{"formula": "4H-SiC", "case": "vacancy-fluorine pair (V_Si–F_C), Si on h and C on k, m = 2 μB at charge +1, m = 1 μB at charge 0, q = 0 in a metastable configuration", "xc": "DD-r²SCAN", "remark": "such values missed their lab check", "vertical emission energy if radiative (electron capture at charge +1) [eV]": 1.20, "vertical photoionization energy (electron release from charge 0) [eV]": 1.96, "vertical emission energy if radiative (hole capture at charge 0) [eV]": 1.54, "vertical photoionization energy (hole release from charge +1) [eV]": 2.30}
{"formula": "amorphous Ga2O3", "case": "O atom (of a hydroxyl; neighbours Ga at 1.85 Å (which has 4 O), Ga at 2.16 Å (5 O); H at 0.985 Å; 0.99 Å from the defect) at an O vacancy holding two H (charge +2; as one H on metal and a hydroxyl; the missing O was bonded to 3 Ga; nearest metals Ga at 1.8 Å, Ga at 1.8 Å, Ga at 2.6 Å, Ga at 3.1 Å and Ga at 3.5 Å)", "xc": "r2SCAN", "remark": "not checked against measurements; a learned potential made the glass; without the cell's charged background, about 0.2 eV higher per unit of positive charge; with the core hole its sign may differ", "initial-state O 1s binding-energy shift (relative to its element's mean in the defect-free film) [eV]": 0.84, "initial-state O 1s binding-energy shift (relative to the same atom without the defect) [eV]": 0.72}